First-principles data

When BaYCuTe3 (#11) is calculated with hybrid DFT (HSE06), the calculated electronic band gap is 1.0 eV.
When KCoTiSe3 (#11) is calculated with DFT (r2SCAN), the calculated electronic band gap is 0.3 eV.